First-principles data

Crystal, Space group, Theory, Remark, Alloy formation enthalpy from the P21 parent compounds SiGe and SnSi [meV atom⁻¹]
SnSi6Ge5, "P1, #1", mBEEF, doubtful: it includes the strain energy of another functional's geometry, 16.70
Sn5Si6Ge, P1, MACE-MPA-0 (machine-learned potential), doubtful: the cell and its end members may not have kept one structure, 8.982